compound; space group; case; functional; remark; result
Mg2HfPt3; P-3m1, #164; (10-10) facet, 3.9 Å film; rev-vdW-DF2; doubtful; density of states within about 0.2 eV of the Fermi level 0.261 states/eV per atom
Ta2NbRu; Fm-3m, #225; neutral Ta vacancy (V_{Ta}), 32-atom cell; LDA (VWN); -; density of states within about 0.4 eV of the Fermi level 0.778 states/eV per atom